Crystal	Symmetry	Method	Result
C36H26Cl2N2O8	P-1	r2SCAN+rVV10	nearest-neighbour H–O distance 1.06 angstrom; nearest-neighbour H–N distance 1.07 angstrom; nearest-neighbour C–H distance 1.08 angstrom; nearest-neighbour C–O distance 1.22 angstrom; nearest-neighbour spacing d(C–C) 1.35 angstrom; nearest-neighbour C–Cl distance 1.74 angstrom
monoclinic Zn4Mn5Te3O18	C2/c, #15	hybrid DFT (HSE06)	calculated smallest valence-to-conduction band separation at the same k-point 1.95 eV; calculated band gap including spin-orbit coupling 1.95 eV